Computed values

amorphous Ga-Zn-O with Ga:Zn = 1:5, O atom (bonded to 4 Zn; 3.16 Å from the defect) at an O vacancy holding one H (charge +1; as H on metal; the missing O was bonded to 2 Ga and 1 Zn; nearest metals Ga at 1.7 Å, Zn at 2.0 Å, Ga at 2.9 Å, Zn at 3.1 Å and Ga at 3.4 Å) / DFT-r2SCAN (remark: such values missed their lab check; a learned potential made the glass) / ¹⁷O NMR quadrupolar coupling parameter C_Q: 2.34 MHz / asymmetry parameter η of the electric field gradient tensor: 0.25
a-In–Ga–Zn–O with cation ratio In:Ga:Zn = 2:3:1, O atom (bonded to 1 In and 2 Ga; 2.77 Å from the defect) at an O vacancy (charge 0; the missing O was bonded to 1 In and 2 Ga; nearest metals Ga at 1.6 Å, Ga at 1.6 Å, In at 2.3 Å, Ga at 3.5 Å and Ga at 3.8 Å) / LAK on r²SCAN geometries (remark: such values missed their lab check; a learned potential made the glass; the sign means little, as η is near 1) / ¹⁷O NMR quadrupolar coupling parameter C_Q: 3.79 MHz
amorphous In-Zn-O with In:Zn = 1:2, O atom (bonded to 2 In and 2 Zn; 2.83 Å from the defect) at an O vacancy holding one H (charge +1; as H on metal; the missing O was bonded to 2 In and 1 Zn; nearest metals Zn at 1.8 Å, In at 2.0 Å, In at 2.3 Å, In at 3.2 Å and Zn at 3.5 Å) / HSE06 on r²SCAN geometries (remark: such values missed their lab check; a learned potential made the glass) / ¹⁷O NMR quadrupolar coupling parameter C_Q: 3.48 MHz
amorphous In-Ga-O with In:Ga = 1:5, O atom (bonded to 1 In and 2 Ga; 2.91 Å from the defect) at interstitial H (charge -1; as a hydroxyl; nearest metals In at 2.5 Å, Ga at 2.6 Å, Ga at 2.6 Å, In at 3.0 Å and Ga at 3.2 Å) / DFT-r2SCAN (remark: such values missed their lab check; a learned potential made the glass; metals trap two of the electrons, and in HSE06 such forms are almost never as stable as charge +1) / ¹⁷O NMR quadrupolar coupling parameter C_Q: 5.91 MHz / asymmetry parameter η of the electric field gradient tensor: 0.24
a-In–Ga–Zn–O with cation ratio In:Ga:Zn = 1:4:1, O atom (bonded to 1 In and 2 Ga; 3.32 Å from the defect) at interstitial H (charge +1; as a hydroxyl; nearest metals Ga at 2.4 Å, Zn at 2.5 Å, Ga at 3.1 Å, Ga at 3.2 Å and Ga at 3.3 Å) / DFT-r2SCAN (remark: such values missed their lab check; a learned potential made the glass; includes a lasting rearrangement of the glass) / ¹⁷O NMR quadrupolar coupling parameter C_Q: 4.91 MHz / asymmetry parameter η of the electric field gradient tensor: 0.09
a-In–Ga–Zn–O with cation ratio In:Ga:Zn = 1:2:1, O atom (bonded to 1 In, 1 Ga and 2 Zn at 1.91 to 2.39 Å), quenched sample no. 5, free of defects / LAK on r²SCAN geometries (remark: such values missed their lab check; a learned potential made the glass) / ¹⁷O NMR quadrupolar coupling parameter C_Q: 4.25 MHz
amorphous InGaZnO4 with a low mass density of 4.75 g cm⁻³, O atom (bonded to 1 In, 1 Ga and 1 Zn; 3.40 Å from the defect) at two interstitial H from a split H2 (charge 0; as one H on metal and a hydroxyl; the metals nearest to either H are In at 1.7 Å, Zn at 2.4 Å, Zn at 2.4 Å, In at 2.8 Å and Zn at 3.4 Å) / LAK on r²SCAN geometries (remark: such values missed their lab check; a learned potential made the glass; the structure isn't a minimum in HSE06) / ¹⁷O NMR quadrupolar coupling parameter C_Q: 3.93 MHz
a-In–Ga–Zn–O with cation ratio In:Ga:Zn = 3:2:1, O atom (bonded to 3 In and 1 Ga; 3.98 Å from the defect) at interstitial H (charge -1; as a hydroxyl; nearest metals Zn at 2.2 Å, Zn at 2.4 Å, Zn at 2.5 Å, In at 3.0 Å and In at 3.1 Å) / DFT-r2SCAN (remark: such values missed their lab check; a learned potential made the glass; the structure isn't a minimum in HSE06; it may ionize in a larger cell; metals trap two of the electrons, and in HSE06 such forms are almost never as stable as charge +1; the sign means little, as η is near 1) / ¹⁷O NMR quadrupolar coupling parameter C_Q: -2.54 MHz / asymmetry parameter η of the electric field gradient tensor: 0.99
amorphous Ga-Zn-O with Ga:Zn = 5:1, O atom (bonded to 3 Ga; to 3 Ga and 1 Zn without the defect; 3.72 Å from the defect) at interstitial H (charge -1; as H on metal; nearest metals Ga at 1.5 Å, Zn at 2.0 Å, Ga at 3.0 Å, Ga at 3.3 Å and Ga at 3.3 Å) / DFT-r2SCAN (remark: such values missed their lab check; a learned potential made the glass; usually not the lowest form at this charge; includes a lasting rearrangement of the glass; the sign means little, as η is near 1) / ¹⁷O NMR quadrupolar coupling parameter C_Q: -4.49 MHz / asymmetry parameter η of the electric field gradient tensor: 0.96
a-In–Ga–Zn–O with cation ratio In:Ga:Zn = 3:1:1, O atom (bonded to 3 In; 3.62 Å from the defect) at interstitial H (charge +1; as a hydroxyl; nearest metals In at 2.4 Å, Zn at 2.5 Å, Zn at 2.6 Å, In at 2.6 Å and In at 2.6 Å) / HSE06 on r²SCAN geometries (remark: such values missed their lab check; a learned potential made the glass) / ¹⁷O NMR quadrupolar coupling parameter C_Q: 3.77 MHz
amorphous In-Ga-O with In:Ga = 1:2, O atom (bonded to 1 In and 2 Ga at 1.83 to 2.16 Å), quenched sample no. 7, free of defects / r²SCAN with semicore states (remark: such values missed their lab check; a learned potential made the glass) / ¹⁷O NMR quadrupolar coupling parameter C_Q: 4.18 MHz
a-In–Ga–Zn–O with cation ratio In:Ga:Zn = 1:1:2, O atom (bonded to 2 Ga and 1 Zn; 3.10 Å from the defect) at an O vacancy (charge +2; the missing O was bonded to 2 Ga and 1 Zn; nearest metals Zn at 2.6 Å, Ga at 2.9 Å, Ga at 3.0 Å, Zn at 3.1 Å and Zn at 3.2 Å) / DFT-r2SCAN (remark: such values missed their lab check; a learned potential made the glass; includes a lasting rearrangement of the glass) / ¹⁷O NMR quadrupolar coupling parameter C_Q: 3.95 MHz / asymmetry parameter η of the electric field gradient tensor: 0.44